When an O vacancy (charge +1; the missing O was bonded to 2 Ga and 1 Zn; nearest metals Ga at 1.1 Å, Zn at 2.1 Å, Ga at 2.8 Å, Ga at 3.0 Å and Ga at 3.2 Å) in amorphous InGaZnO4 (a-InGaZnO4) is calculated with LAK on r2SCAN geometries (remark: not checked against measurements; a learned potential made the glass; this form is never the stable one in HSE06), the standard deviation of the whole ESR pattern from In, Ga and H hyperfine splittings is 188.8 mT, the standard deviation of the whole ESR pattern from In, Ga and H hyperfine splittings (without the nucleus that adds most) is 2.9 mT and the participation ratio of the spin (as a share of a cell of about 170 atoms) is 0.023.